1. Al₂Co₃Mg₄O₁₆Sn₃ (space group #8): r2SCAN+U largest atomic moment 2.58 μB, magnetisation 0.00 T, lead of parallel spins over the best other order -5 meV per magnetic atom
2. Fe₃Ni₁₂Rh intermetallic (space group #123): r²SCAN largest atomic moment 3.19 μB, magnetisation 1.28 T, size of the spin polarisation at Fermi level 63 %, lead of parallel spins over the best other order 19 meV per magnetic atom
3. Fe₂Li₄O₁₀Si₃ (space group #15): r2SCAN+U largest atomic moment 3.39 μB, magnetisation 0.00 T, lead of parallel spins over the best other order -1 meV per magnetic atom
4. Sc6CP2 (space group P21/c): r²SCAN largest atomic moment 0.15 μB, magnetisation 0.11 T, size of the spin polarisation at Fermi level 10 %